According to ωB97M-V//ωB97X-D3(BJ), vapor-phase SnH₂(NH₃) splitting into neutral SnH₂ and NH₃ fragments (remark: not checked against measurements) has a BDE at 0 K of 0.80 eV.
At the B2GP-PLYP-D3(BJ)//ωB97X-D3(BJ) level, the unimolecular decomposition of IrO₂F₂(g) to IrO₂F(g) and F(g) (remark: not checked against measurements; spin-contaminated) shows a BDE at 0 K of 1.65 eV.
At the r²SCAN-D4//ωB97X-D3(BJ) level, the gas-phase dissociation ZnEt(OMe) → ZnEt + OCH3 (remark: not checked against measurements) shows a BDE at 0 K of 3.44 eV.
At the B2GP-PLYP-D3(BJ)//ωB97X-D3(BJ) level, the gas-phase dissociation iPr-amd → (CH3)2CHNC(CH3)NC(CH3)2 + H (parent molecule: the neutral radical of the N,N'-diisopropylacetamidinato ligand) (remark: not checked against measurements) shows a BDE at 0 K of 1.15 eV.
At the PBE0-D3(BJ)//ωB97X-D3(BJ) level, the unimolecular decomposition of SbF₂Br(g) to SbFBr(g) and F(g) (remark: not checked against measurements) shows a BDE at 0 K of 4.60 eV.
At the B2GP-PLYP-D3(BJ)//ωB97X-D3(BJ) level, the gas-phase dissociation V(O)Me3 → VMe3 + O (remark: not checked against measurements) shows a BDE at 0 K of 7.32 eV.
According to PBE0-D3(BJ)//ωB97X-D3(BJ), the gas-phase dissociation MoCl(PMe3)2 → Mo(PMe3)2 + Cl (remark: not checked against measurements) has a BDE at 0 K of 5.12 eV.
At the PBE0-D3(BJ)//ωB97X-D3(BJ) level, the gas-phase dissociation GaH3(NHMe2) → GaH2(NHMe2) + H (remark: not checked against measurements) shows a BDE at 0 K of 3.42 eV.
According to CCSD(T)//ωB97X-D3(BJ), the gas-phase dissociation TaCl2(OH) → TaCl2 + OH (remark: not checked against measurements; a ground state's spin is unsure) has a BDE at 0 K of 5.43 eV.
At the PBE0-D3(BJ)//ωB97X-D3(BJ) level, the gas-phase dissociation InMe(AsH3) → In(AsH3) + CH3 (remark: not checked against measurements) shows a BDE at 0 K of 2.18 eV.
At the CCSD(T)//ωB97X-D3(BJ) level, the unimolecular decomposition of PtOBr(g) to PtO(g) and Br(g) (remark: not checked against measurements; some of this molecule's thresholds have a large triples correction; a ground state's spin is unsure) shows a BDE at 0 K of 2.79 eV.
At the B2GP-PLYP-D3(BJ)//ωB97X-D3(BJ) level, the gas-phase dissociation InBr3(SMe2) → InBr2(SMe2) + Br (remark: not checked against measurements) shows a BDE at 0 K of 3.43 eV.
At the r²SCAN-D4//ωB97X-D3(BJ) level, the gas-phase dissociation TiF2(NMe2)2 → TiF(NMe2)2 + F (remark: not checked against measurements) shows a BDE at 0 K of 6.29 eV.
At the ωB97M-V//ωB97X-D3(BJ) level, the gas-phase dissociation BMe3(NCMe) → BMe3 + MeCN (NCMe: acetonitrile) (remark: not checked against measurements) shows a BDE at 0 K of 0.09 eV.
At the ωB97M-V//ωB97X-D3(BJ) level, the unimolecular decomposition of SiH₃(g) to SiH₂(g) and H(g) (remark: not checked against measurements) shows a BDE at 0 K of 2.81 eV.
At the B2GP-PLYP-D3(BJ)//ωB97X-D3(BJ) level, the gas-phase dissociation Nb(NtBu)Br2 → Nb(NtBu)Br + Br (remark: not checked against measurements) shows a BDE at 0 K of 4.44 eV.
At the ωB97M-V//ωB97X-D3(BJ) level, the unimolecular decomposition of VOBr₃(g) to VBr₃(g) and O(g) (remark: not checked against measurements; unsure, as CCSD(T) disagrees; the double hybrid and the other functionals disagree) shows a BDE at 0 K of 5.09 eV.
According to ωB97M-V//ωB97X-D3(BJ), the gas-phase dissociation AlMe(Me-amd) → AlMe + Me-amd (Me-amd: N,N'-dimethylacetamidinato) (remark: not checked against measurements) has a BDE at 0 K of 3.19 eV.
According to ωB97M-V//ωB97X-D3(BJ), the gas-phase dissociation AlF3(thf) → AlF3 + THF (thf: tetrahydrofuran) (remark: not checked against measurements) has a BDE at 0 K of 1.67 eV.
According to ωB97M-V//ωB97X-D3(BJ), the gas-phase dissociation Hf(CH2SiMe3)Cl3 → Hf(CH2SiMe3)Cl2 + Cl (remark: not checked against measurements) has a BDE at 0 K of 5.41 eV.
At the PBE0-D3(BJ)//ωB97X-D3(BJ) level, the gas-phase dissociation CuCp(NMe3) → Cu(NMe3) + Cp (remark: not checked against measurements) shows a BDE at 0 K of 3.12 eV.
At the B2GP-PLYP-D3(BJ)//ωB97X-D3(BJ) level, the unimolecular decomposition of RhH(CO)₄(g) to Rh(CO)₄(g) and H(g) (remark: not checked against measurements) shows a BDE at 0 K of 2.86 eV.
At the ωB97M-V//ωB97X-D3(BJ) level, the gas-phase dissociation SbH2(SMe) → SbH2 + SMe (remark: not checked against measurements) shows a BDE at 0 K of 2.33 eV.
At the PBE0-D3(BJ)//ωB97X-D3(BJ) level, vapor-phase C₃H₈ splitting into neutral C₂H₅ and CH₃ fragments (parent molecule: propane) (remark: not checked against measurements) shows a BDE at 0 K of 3.65 eV.
At the ωB97M-V//ωB97X-D3(BJ) level, the gas-phase dissociation RuCp(SiH3)(CO) → Ru(SiH3)(CO) + Cp (remark: not checked against measurements) shows a BDE at 0 K of 4.30 eV.
According to PBE0-D3(BJ)//ωB97X-D3(BJ), the gas-phase dissociation InMeEt → InEt + CH3 (remark: not checked against measurements) has a BDE at 0 K of 1.17 eV.
According to r²SCAN-D4//ωB97X-D3(BJ), the gas-phase dissociation PdCp(NH2) → PdCp + NH2 (remark: not checked against measurements; a structure keeps a stray imaginary mode) has a BDE at 0 K of 2.48 eV.
According to CCSD(T)//ωB97X-D3(BJ), the gas-phase dissociation SiMe2 → SiMe + CH3 (remark: not checked against measurements) has a BDE at 0 K of 3.13 eV.
At the ωB97M-V//ωB97X-D3(BJ) level, the gas-phase dissociation Hnacnac → CH3NC(CH3)CHCCH3 + NHMe (parent molecule: N,N'-dimethyl-2,4-pentanediimine (enamine)) (remark: not checked against measurements) shows a BDE at 0 K of 4.44 eV.
According to B2GP-PLYP-D3(BJ)//ωB97X-D3(BJ), the gas-phase dissociation BMe3(NMe3) → BMe3 + NMe3 (remark: not checked against measurements) has a BDE at 0 K of 0.63 eV.
According to r²SCAN-D4//ωB97X-D3(BJ), vapor-phase GaH(AsH₃) splitting into neutral GaH and AsH₃ fragments (remark: not checked against measurements) has a BDE at 0 K of 0.24 eV.
According to ωB97M-V//ωB97X-D3(BJ), the gas-phase dissociation SiH2(NHMe2) → SiH2 + HNMe2 (remark: not checked against measurements) has a BDE at 0 K of 1.38 eV.